[r²SCAN] scandium hafnium arsenide ScHfAs₂ in I4₁/amd: average imaginary part of the interband relative permittivity (800–2500 nm) = 8.9